Calculated properties

Crystal	Space group	Case	Theory	Remark	A_iso(¹⁷⁷Hf) [MHz]	Dipolar ¹⁷⁷Hf hyperfine coupling constant T (A∥ = a_iso + 2T) [MHz]
monoclinic HfO2	P2_1/c	S–Nb defect pair (S_O–Nb_Hf), charge -1, spin 1, on the O site with 3 Hf at a mean 2.08 Å, about C1 symmetry, nucleus: Hf with 6 O at 2.04 to 2.34 Å and 1 S at 2.37 Å, 4.41 Å from the atom with the most spin	PBEsol on HSE06 geometries	hardly checked against measurements for such a metal; the isotropic part lacks core polarization	9.54	0.74